DFT results

Q: What does PET-OMat-S+D3(BJ) (machine-learned potential) give for rhombohedral ordered In0.75Al0.25As (space group R3m) (remark: without LO-TO splitting)?
A: The highest phonon wavenumber at q = 0 (without LO–TO splitting) is 352 1/cm.

Q: What does EAM (force field) give for tetragonal TiAu4 (space group I4/m) (+2.4% equibiaxial strain in (110)) (remark: without LO-TO splitting)?
A: The highest phonon wavenumber at q = 0 (without LO–TO splitting) is 192 1/cm.

Task: estimate the r²SCAN result for trigonal NaLiZrF6 (space group P312) (remark: without LO-TO splitting).
Answer: highest phonon wavenumber at q = 0 (without LO–TO splitting) 577 1/cm

Task: estimate the PBEsol result for cubic Cs2NaInH6 (space group Fm-3m) (external pressure of 4.5 GPa) (remark: without LO-TO splitting).
Answer: highest phonon wavenumber at q = 0 (without LO–TO splitting) 1457 1/cm

Task: estimate the PET-MAD-S 1.6 (machine-learned potential) result for tetragonal Ba2O (space group P4/nmm) (remark: without LO-TO splitting).
Answer: highest phonon wavenumber at q = 0 (without LO–TO splitting) 342 1/cm

Task: estimate the r²SCAN result for SbNO (space group Cc) (+1% biaxial strain in the (001) plane, other dimensions held) (remark: without LO-TO splitting).
Answer: highest phonon wavenumber at q = 0 (without LO–TO splitting) 887 1/cm

Task: estimate the PBEsol result for monoclinic ordered Rb0.25K0.5Na0.25Br (space group P2/m) (remark: without LO-TO splitting).
Answer: highest phonon wavenumber at q = 0 (without LO–TO splitting) 146 1/cm

Task: estimate the PET-OMAD-S (machine-learned potential) result for monoclinic ZnPb3Sn2Te6 (space group C2/m) (remark: without LO-TO splitting).
Answer: highest phonon wavenumber at q = 0 (without LO–TO splitting) 119 1/cm

Q: What does PBEsol give for tetragonal SrMnGe (space group P4/nmm) (remark: without LO-TO splitting)?
A: The highest phonon wavenumber at q = 0 (without LO–TO splitting) is 280 1/cm.

Q: What does r²SCAN give for Cs3TaS2Se2 (space group Fmm2) (remark: without LO-TO splitting)?
A: The highest phonon wavenumber at q = 0 (without LO–TO splitting) is 431 1/cm.

Task: estimate the r²SCAN result for La2O2Te (space group P-3m1) (remark: without LO-TO splitting).
Answer: highest phonon wavenumber at q = 0 (without LO–TO splitting) 387 1/cm

Task: estimate the PET-OMat-S+D3(BJ) (machine-learned potential) result for tetragonal Ba2SeH2 (space group I4/mmm) (-1% equibiaxial strain in (100)) (remark: without LO-TO splitting).
Answer: highest phonon wavenumber at q = 0 (without LO–TO splitting) 862 1/cm

Task: estimate the r2SCAN+D3(BJ) result for rhombohedral Ti3S3Se2Te (space group R3) (+1.2% [0001] uniaxial strain) (remark: without LO-TO splitting).
Answer: highest phonon wavenumber at q = 0 (without LO–TO splitting) 363 1/cm

Task: estimate the HSE06 result for Ruddlesden-Popper Ba2ZrO4 (-4.5% equibiaxial strain in (001)) (remark: without LO-TO splitting).
Answer: highest phonon wavenumber at q = 0 (without LO–TO splitting) 672 1/cm

Q: What does LDA give for tetragonal RbMgBi (space group P4/nmm) (remark: without LO-TO splitting)?
A: The highest phonon wavenumber at q = 0 (without LO–TO splitting) is 247 1/cm.

Task: estimate the PET-OMat-S (machine-learned potential) result for trigonal ordered Mg0.25Cd0.75Te (space group P3m1) (remark: without LO-TO splitting).
Answer: highest phonon wavenumber at q = 0 (without LO–TO splitting) 247 1/cm

Task: estimate the optB88-vdW result for orthorhombic ordered PbSe0.25S0.5Te0.25 (space group Pmmm) (remark: without LO-TO splitting).
Answer: highest phonon wavenumber at q = 0 (without LO–TO splitting) 187 1/cm

Task: estimate the PET-OMat-S (machine-learned potential) result for tetragonal Y4RuCo (space group I422) (remark: without LO-TO splitting).
Answer: highest phonon wavenumber at q = 0 (without LO–TO splitting) 165 1/cm

Q: What does PET-OMAD-S (machine-learned potential) give for rhombohedral ordered YSc0.5In0.5N2 (space group R3m) (remark: without LO-TO splitting)?
A: The highest phonon wavenumber at q = 0 (without LO–TO splitting) is 598 1/cm.

Q: What does PET-OMat-S (machine-learned potential) give for NaAgZnSiTe4 (space group I-4) (remark: without LO-TO splitting)?
A: The highest phonon wavenumber at q = 0 (without LO–TO splitting) is 333 1/cm.

Q: What does r²SCAN give for rhombohedral ZnAl4Sb4S (space group R3m) (remark: without LO-TO splitting)?
A: The highest phonon wavenumber at q = 0 (without LO–TO splitting) is 438 1/cm.

Q: What does rev-vdW-DF2 give for tetragonal W2S (space group P4/nmm) (remark: without LO-TO splitting)?
A: The highest phonon wavenumber at q = 0 (without LO–TO splitting) is 273 1/cm.

Q: What does PBEsol give for orthorhombic silver(III) oxide (Ag2O3) (space group Fdd2) (-3% equibiaxial strain in (100)) (remark: without LO-TO splitting)?
A: The highest phonon wavenumber at q = 0 (without LO–TO splitting) is 605 1/cm.

Q: What does optB88-vdW give for perovskite Ti3AlC (+2.25% [110] uniaxial strain) (remark: without LO-TO splitting)?
A: The highest phonon wavenumber at q = 0 (without LO–TO splitting) is 691 1/cm.